Simulation summary

Calculations on Hg3Zn2S5 (space group R3m) (at the lattice parameters of Hg3Zn2Se5) with DFT-HSE06 yield a computed smallest direct gap of 0.714 eV.

Calculations on SrCaSn2O6 (space group P4/mmm) with WC yield a computed smallest direct gap of 1.571 eV.

Calculations on CH3SiNO (space group Pnma) with HSE06+D3(BJ) yield a computed smallest direct gap of 7.178 eV and a hole mass (harmonic mean over directions) of 2.480 m_e.

Experiment gives unstrained GeBi2Te4 (R-3m) a band gap of 0.18 eV. With DFT-HSE06, we obtain for GeBi2Te4 (space group R-3m) (-3.6% uniaxial strain along [11-20]) a computed smallest direct gap of 0.944 eV.